r2SCAN meta-GGA run on tetragonal Mn4MoV5 (No. 123) finished: Fermi-level DOS projected onto V 3d orbitals (per eV per V atom) = 0.41, Fermi-level DOS projected onto Mo 4d orbitals (per eV per Mo atom) = 0.24, Fermi-level DOS projected onto Mn 3d orbitals (per eV per Mn atom) = 0.27
r2SCAN meta-GGA run on Y6NiRu (Pmc21) finished: Fermi-level DOS projected onto Y 4d orbitals (per eV per Y atom) = 1.13, Fermi-level DOS projected onto Ni 3d orbitals (per eV per Ni atom) = 0.38, Fermi-level DOS projected onto Ru 4d orbitals (per eV per Ru atom) = 0.42